Within DD-PBE0 on HSE06 geometries, B on Mg's site next to a vacancy of O in MgO (space group Fm-3m) (charge 0, spin 1/2, about Cs symmetry, nucleus: Mg with 5 O at 2.05 to 2.13 Å and 1 B at 2.48 Å, 2.48 Å from the atom with the most spin, mean of 2 alike) (remark: the isotropic part lacks core polarization) is found to have a ²⁵Mg isotropic hyperfine coupling constant of -9.58 MHz and an axial component b of the ²⁵Mg hyperfine tensor (A_∥ = A_iso + 2b) of -0.93 MHz.